Simulation summary

Within vdW-DF2, Ag5Zr (space group P4/mmm, tetragonal) is found to have a DOS near E_F (about ±0.2 eV) of 0.571 states/eV per atom.
Pt3Sb (space group P63/mmc) (on the lattice of Rh3Sb) was studied in hybrid DFT (HSE06), where its DOS near E_F (about ±0.2 eV) equals 0.475 states/eV per atom.
Ag7Ni (space group Fm-3m, cubic) was studied in DFT (r2SCAN), where its DOS near E_F (about ±0.2 eV) equals 0.278 states/eV per atom.
Within DFT-LDA, Hf3Se4Te2 (space group C2/m) (-4.5% biaxial strain in the (100) plane, other dimensions held) is found to have a DOS near E_F (about ±0.2 eV) of 0.213 states/eV per atom.
GaPt2SrZn (space group I-4m2, tetragonal) was studied in DFT (r2SCAN), where its DOS near E_F (about ±0.2 eV) equals 0.410 states/eV per atom, its unscreened plasma energy averaged over polarisation directions equals 5.592 eV, its basal-plane Drude plasma energy ħω_p equals 5.785 eV, its Drude ħω_p (c-axis component) equals 5.184 eV, its bulk resistivity × MFP, directional mean equals 12.73 10⁻¹⁶ Ω m² and its in-plane ρλ product equals 11.79 10⁻¹⁶ Ω m².
LaLiMgPd2 (space group I-4m2, tetragonal) (under uniaxial strain of +0.8% in the [100] direction) was studied in hybrid DFT (HSE06), where its DOS near E_F (about ±0.2 eV) equals 0.448 states/eV per atom.
Co2HfSi2 (space group I4/mmm, tetragonal) (+1.2% shear deformation between [100] and [001]) was studied in AM05, where its DOS near E_F (about ±0.2 eV) equals 0.511 states/eV per atom, its E_strained − E_unstrained equals 0.725 meV/atom and its shearing stress equals 1.487 GPa.
Within DFT (PBEsol), Co2MoSi3 (space group P-4m2, tetragonal) is found to have a DOS near E_F (about ±0.2 eV) of 0.054 states/eV per atom, an arithmetic mean of the Voigt and Reuss shear moduli of 105.2 GPa, an E_Hill of 270.3 GPa, an elastic modulus C11 of 369.9 GPa, an elastic modulus C12 of 110.7 GPa and an elastic modulus C13 of 142.7 GPa.
Within rVV10, CoLaSi2 (space group Cmcm, orthorhombic) is found to have a DOS near E_F (about ±0.2 eV) of 0.573 states/eV per atom, a degree of spin polarisation around E_F of 21.52 % and a max. atomic spin moment m_s of 0.517 μB.
Within hybrid DFT (HSE06), hexagonal diamond Sn (space group P63/mmc, hexagonal) ((0001) in-plane biaxial strain of -1.5%, no out-of-plane cell relaxation) is found to have a DOS near E_F (about ±0.2 eV) of 0.009 states/eV per atom, an E_strained − E_unstrained of 5.792 meV/atom and a ⟨σ_∥⟩ (tension positive) of -1.797 GPa.
IrNiRu (space group I4mm, tetragonal) (lattice fixed to that of RuNiCu) was studied in DFT (PBEsol), where its DOS near E_F (about ±0.2 eV) equals 1.246 states/eV per atom, its avg. Fermi velocity v_F equals 3.927 10⁵ m/s, its unscreened plasma energy averaged over polarisation directions equals 7.591 eV, its basal-plane Drude plasma energy ħω_p equals 7.982 eV, its Drude ħω_p (c-axis component) equals 6.740 eV and its bulk resistivity × MFP, directional mean equals 4.331 10⁻¹⁶ Ω m².
Within DFT (PBEsol), V3W5 (space group Im-3m) (-1.5% biaxial strain in the (110) plane) is found to have a DOS near E_F (about ±0.2 eV) of 0.522 states/eV per atom, an E_strained − E_unstrained of 9.549 meV/atom and a ⟨σ_∥⟩ (tension positive) of -6.925 GPa.
Within DFT (r2SCAN), Nb6TaZn (space group I4/mmm, tetragonal) is found to have a DOS near E_F (about ±0.2 eV) of 1.154 states/eV per atom.
Ge2Si2TaTi (space group C2, monoclinic) (lattice fixed to that of ZrTiGe2Si2) was studied in WC, where its DOS near E_F (about ±0.2 eV) equals 0.348 states/eV per atom.
Ti3Ir2NiZn3 (space group P-62m) (on the lattice of Ti3Ir2NiAl3) was studied in r2SCAN+rVV10 (remark: doubtful: the average over energy may be far from the value at the Fermi level itself, and can even change the other way), where its DOS near E_F (about ±0.2 eV) equals 0.690 states/eV per atom.
Within HSE12s, Al2BaCu (space group R-3m, rhombohedral) (lattice fixed to that of BaPtAl2) is found to have a DOS near E_F (about ±0.2 eV) of 0.672 states/eV per atom and an avg. Fermi velocity v_F of 4.574 10⁵ m/s.
Within DFT (PBEsol), Co4Si4TaZr (space group Cmmm, orthorhombic) (biaxial ε_∥ = +1.6%, (001) plane) is found to have a DOS near E_F (about ±0.2 eV) of 0.475 states/eV per atom, an E_strained − E_unstrained of 9.066 meV/atom and a ⟨σ_∥⟩ (tension positive) of 6.960 GPa.
CuGaNi2 (space group P4/mmm, tetragonal) (+2.25% shear deformation between [110] and [001]) was studied in DFT (PBEsol), where its DOS near E_F (about ±0.2 eV) equals 0.320 states/eV per atom, its E_strained − E_unstrained equals 2.270 meV/atom and its shearing stress equals 2.861 GPa.
Nb3CrC4 (space group Pm-3m) was studied in MS1, where its DOS near E_F (about ±0.2 eV) equals 0.286 states/eV per atom, its degree of spin polarisation around E_F equals -5.03 % and its max. atomic spin moment m_s equals 2.366 μB.
Within DFT-LDA, CGe4Si (space group P3m1, trigonal) (under uniaxial strain of +0.75% in the [1-100] direction) is found to have a DOS near E_F (about ±0.2 eV) of 0.073 states/eV per atom, an E_strained − E_unstrained of 0.443 meV/atom and a σ (uniaxial, tension positive) of 1.074 GPa.
Within HSEsol, Ti2NiAu (space group P4mm) (-2.4% biaxial strain in the (100) plane) is found to have a DOS near E_F (about ±0.2 eV) of 0.485 states/eV per atom, an avg. Fermi velocity v_F of 4.123 10⁵ m/s, an E_strained − E_unstrained of 11.26 meV/atom and a ⟨σ_∥⟩ (tension positive) of -5.152 GPa.
CuGeSr (space group P-6m2, hexagonal) was studied in hybrid DFT (HSE06), where its DOS near E_F (about ±0.2 eV) equals 0.492 states/eV per atom and its avg. Fermi velocity v_F equals 5.877 10⁵ m/s.
Mo5Sn (space group Cmmm) was studied in DFT-LDA, where its DOS near E_F (about ±0.2 eV) equals 0.923 states/eV per atom.
As2MoTa (space group Imm2, orthorhombic) (biaxial ε_∥ = +1%, (100) plane) was studied in rSCAN, where its DOS near E_F (about ±0.2 eV) equals 0.348 states/eV per atom, its avg. Fermi velocity v_F equals 4.754 10⁵ m/s, its E_strained − E_unstrained equals 3.175 meV/atom and its ⟨σ_∥⟩ (tension positive) equals 3.103 GPa.
CaIrMnSi2 (space group I-4m2) was studied in PBEsol+SOC, where its DOS near E_F (about ±0.2 eV) equals 0.403 states/eV per atom, its max. atomic spin moment m_s equals 2.511 μB and its largest orbital moment magnitude on any atom equals 0.078 μB.
Within DFT (PBEsol), Cu2TiZr (space group P4mm, tetragonal) is found to have a DOS near E_F (about ±0.2 eV) of 0.631 states/eV per atom, an avg. Fermi velocity v_F of 4.107 10⁵ m/s, an arithmetic mean of the Voigt and Reuss shear moduli of 58.67 GPa, an E_Hill of 153.8 GPa, an elastic modulus C11 of 183.8 GPa and an elastic modulus C12 of 102.3 GPa.
Within PBEsol+SOC, Co4PdPt3 (space group I4/mmm, tetragonal) is found to have a DOS near E_F (about ±0.2 eV) of 1.185 states/eV per atom, a max. atomic spin moment m_s of 1.857 μB and a largest orbital moment magnitude on any atom of 0.105 μB.
Within DFT (PBEsol), Sr2Cu2Al (space group Immm) (on the lattice of Sr2Zn2Al) is found to have a DOS near E_F (about ±0.2 eV) of 0.646 states/eV per atom, an unscreened plasma energy averaged over polarisation directions of 3.900 eV and a bulk resistivity × MFP, directional mean of 16.69 10⁻¹⁶ Ω m².
Within r2SCAN+rVV10, MoSeTe (space group P-3m1, trigonal) (lattice fixed to that of ZrSeTe) is found to have a DOS near E_F (about ±0.2 eV) of 0.563 states/eV per atom, a degree of spin polarisation around E_F of 93.34 % and a max. atomic spin moment m_s of 1.983 μB.
Within r2SCAN+SOC, CoFeSi2 (space group P4/mmm, tetragonal) is found to have a DOS near E_F (about ±0.2 eV) of 0.364 states/eV per atom, a max. atomic spin moment m_s of 0.689 μB and a largest orbital moment magnitude on any atom of 0.010 μB.
Within vdW-DF3-opt2, AgIrW2 (space group Pmmm, orthorhombic) is found to have a DOS near E_F (about ±0.2 eV) of 0.555 states/eV per atom and an avg. Fermi velocity v_F of 4.599 10⁵ m/s.
Within hybrid DFT (HSE06), Hf2GaN (space group P63/mmc) is found to have a DOS near E_F (about ±0.2 eV) of 0.255 states/eV per atom.